Simulation summary

According to HSE06, C_As^{0} in TiNbCAs (space group P-3m1) (32-atom simulation cell, with respect to the elemental phases) (remark: doubtful: it includes the strain energy of another functional's geometry) has a formation energy E_f of 3.0 eV. At the r2SCAN level, Ta_Ti^{0} in Ba2TiTaO6 (space group Fm-3m) (40-atom simulation cell, with respect to the elemental phases) (remark: doubtful) shows a formation energy E_f of 1.7 eV. According to HSE06, a neutral O vacancy (site 2 of 2) in KNa2PO3S (space group Cm) (32-atom cell, from the pure elements) has a formation energy E_f of 4.7 eV. At the r2SCAN level, V_Sc^{0} (4-fold site) in YSc4CuS8 (space group R3m) (28-atom simulation cell, with respect to the elemental phases) shows a formation energy E_f of 7.7 eV. At the HSE06 level, a neutral Ni-on-Rh antisite (site 2 of 3) in Rh3NiAl6 (space group P3m1) (30-atom cell, from the pure elements) (remark: doubtful: it includes the strain energy of another functional's geometry) shows a formation energy E_f of 0.9 eV. At the r2SCAN level, Y_Ga^{0} (8-fold site) in Y2Pt4InGa3 (space group P-4m2) (30-atom simulation cell, with respect to the elemental phases) shows a formation energy E_f of 0.1 eV. According to r2SCAN, Ta_Sb^{0} in TaPd9Sb2 (space group P4/mmm) (24-atom simulation cell, with respect to the elemental phases) has a formation energy E_f of 0.2 eV. According to MACE-MPA-0 (machine-learned potential), V_Sr^{0} in Sr2TlSbO6 (space group R-3) (30-atom simulation cell, with respect to the elemental phases) has a formation energy E_f of 8.2 eV. At the SG4 level, V_S^{0} (site 6 of 6) in TaMoS3Se (space group P3m1) (36-atom simulation cell, with respect to the elemental phases) (remark: doubtful: it includes the strain energy of another functional's geometry) shows a formation energy E_f of 2.8 eV. According to PBEsol, Cs_Rb^{0} (site 2 of 2) in CsRb2YI6 (space group R3) (30-atom simulation cell, with respect to the elemental phases) has a formation energy E_f of -0.2 eV. At the HSE06 level, V_F^{0} (2-fold site) in layered perovskite potassium tetrafluorozincate (35-atom simulation cell, with respect to the elemental phases) (remark: doubtful: it includes the strain energy of another functional's geometry) shows a formation energy E_f of 6.1 eV. According to SevenNet-0 (machine-learned potential), V_Zn^{0} in TaPd9Zn2 (space group P4/mmm) (48-atom simulation cell, with respect to the elemental phases) has a formation energy E_f of 2.2 eV. According to r2SCAN+rVV10, a neutral O interstitial in Tl2BiAsTe4 (space group P2/m) (32-atom cell, from the pure elements) (remark: doubtful: the cell's symmetry or starting geometry may have kept it from a lower structure) has a formation energy E_f of 0.0 eV. At the optPBE-vdW level, a neutral La vacancy (8-fold site) in Mg3La4Ag (space group P4/mmm) (32-atom cell, from the pure elements) (remark: doubtful: it includes the strain energy of another functional's geometry) shows a formation energy E_f of 1.6 eV. At the HSE06 level, H_i^{0} in Sc4O5 (space group I4/m) (scandium-rich, 36 atoms/cell) (remark: doubtful: it includes the strain energy of another functional's geometry) shows a formation energy E_f of 0.8 eV. At the PBEsol level, V_Si^{0} in calcium fluorosilicate (space group Fm-3m) (32-atom simulation cell, with respect to the elemental phases) shows a formation energy E_f of 21.2 eV. At the r2SCAN level, V_Sc^{0} (site 1 of 4) in Sc4Al3N7 (space group Cm) (42-atom simulation cell, with respect to the elemental phases) shows a formation energy E_f of 9.4 eV. At the r2SCAN level, Hf_Ti^{0} (3-fold site) in ordered Hf0.5Ti1.5C (space group P63/mmc) (48-atom simulation cell, with respect to the elemental phases) shows a formation energy E_f of 0.1 eV. At the MACE-MPA-0 (machine-learned potential) level, V_Se^{0} (site 4 of 5) in TaSn4Se10 (space group P-3m1) (45-atom simulation cell, with respect to the elemental phases) (remark: doubtful: it includes the strain energy of another functional's geometry) shows a formation energy E_f of 0.5 eV. According to HSE06, V_W^{0} (site 2 of 3) in W3Si5C8 (space group Cm) (32-atom simulation cell, with respect to the elemental phases) (remark: doubtful: it includes the strain energy of another functional's geometry) has a formation energy E_f of 2.3 eV. At the LDA level, a neutral Ni-on-Hf antisite in Hf3Rh3Ni2B (space group P-62m) (27-atom cell, from the pure elements) (remark: doubtful: it includes the strain energy of another functional's geometry) shows a formation energy E_f of 2.7 eV. According to PET-OMAD-S (machine-learned potential), a neutral Bi-on-Ag antisite (site 5 of 7) in AuAg14Bi (space group Amm2) (32-atom cell, from the pure elements) has a formation energy E_f of 0.4 eV. According to r2SCAN+SOC, a neutral Ag interstitial in Sr2Ag4In3Al (space group P-4m2) (30-atom cell, from the pure elements) (remark: doubtful: it includes the strain energy of another functional's geometry) has a formation energy E_f of 1.0 eV. According to PET-MAD-S 1.6 (machine-learned potential), V_Sn^{0} (next to 3 Ge and 1 Sn) in ordered Sn0.25Si0.25Ge0.5 (space group Pm) (32-atom simulation cell, with respect to the elemental phases) has a formation energy E_f of 2.4 eV. At the PET-MAD-S 1.6 (machine-learned potential) level, Se_Ge^{0} (next to 4 S, 1 Se and 1 Te) in Ge6S3Se2Te (space group Cm) (36-atom simulation cell, with respect to the elemental phases) (remark: doubtful: it relaxed to a cell whose proportions differ from the given one's by over 8%) shows a formation energy E_f of 0.6 eV. At the r2SCAN level, V_Pt^{0} in PtPdTe2Se2 (space group Pc) (24-atom simulation cell, with respect to the elemental phases) (remark: doubtful) shows a formation energy E_f of 0.5 eV. According to PBEsol, a neutral Al vacancy in Ni3CuAl4 (space group Im-3m) (32-atom cell, from the pure elements) has a formation energy E_f of 2.3 eV. At the OFR2 level, Zr_Hf^{0} in HfZrAuAg (space group P4mm) (32-atom simulation cell, with respect to the elemental phases) (remark: doubtful: it includes the strain energy of another functional's geometry) shows a formation energy E_f of 0.0 eV. At the PBEsol level, V_N^{0} in Mn3AgN (space group P-4m2) (30-atom simulation cell, with respect to the elemental phases) shows a formation energy E_f of 2.4 eV. At the r2SCAN level, V_O^{0} (site 6 of 7) in rubidium hexatitanate (space group C2/m) (42-atom simulation cell, with respect to the elemental phases) shows a formation energy E_f of 5.7 eV. According to PBEsol, a neutral Ru vacancy (next to 5 Rh and 7 Ru) in Ru4Rh3 (space group P63/m) (28-atom cell, Ru-rich) has a formation energy E_f of 2.4 eV. According to PET-OMAD-S (machine-learned potential), Ga_i^{0} in Mg3Y3Au2Ga (space group P-62m) (27-atom simulation cell, with respect to the elemental phases) has a formation energy E_f of 1.2 eV.